DFT results

[ωB97M-V//ωB97X-D3(BJ)] gas-phase dissociation TiCpH3⁺ (rearranged) → TiCpH2 + H⁺ (remark: not checked against measurements; unsure, as CCSD(T) disagrees): ΔE of dissociation at 0 K = 9.05 eV